1. MgPb3S3Se [R3m], under biaxial strain of +4.5% in the (0001) plane: AM05 elastic strain energy 24.32 meV per atom, mean in-plane stress (negative in compression) 3.460 GPa
2. FeCo2Ga [Fm-3m], under biaxial strain of -1.6% in the (001) plane: PET-OMat-S (machine-learned potential) elastic strain energy 3.717 meV per atom, mean in-plane stress (negative in compression) -3.084 GPa
3. Cd2Zn4STe2Se3 [Cm], (001) in-plane biaxial strain of -3%, no out-of-plane cell relaxation: HSE06 (remark: doubtful: two programs disagree under PBEsol) elastic strain energy 21.91 meV per atom
4. W3Co2Al3 [P-62m], under biaxial strain of -2.4% in the (11-20) plane: MACE-MPA-0 (machine-learned potential) elastic strain energy 9.662 meV per atom, mean in-plane stress (negative in compression) -4.176 GPa
5. B2 CoGa [Pm-3m], +1.5% biaxial strain in the (111) plane: PET-OMat-S (machine-learned potential) elastic strain energy 5.483 meV per atom, mean in-plane stress (negative in compression) 4.780 GPa
6. CuIn2Bi [R3m], +2.4% biaxial strain in the (0001) plane: SevenNet-0 (machine-learned potential) elastic strain energy 2.638 meV per atom, mean in-plane stress (negative in compression) 0.714 GPa
7. ordered CaAuGa1.5Al0.5 [Cm], uniaxial strain ∥ [100]: +3.6%, transverse dimensions constant: MACE-MPA-0 (machine-learned potential) elastic strain energy 7.670 meV per atom, uniaxial stress (tension positive) 3.236 GPa
8. rock-salt CdS [Fm-3m], under biaxial strain of +1.2% in the (111) plane: r2SCAN elastic strain energy 2.092 meV per atom, mean in-plane stress (negative in compression) 1.611 GPa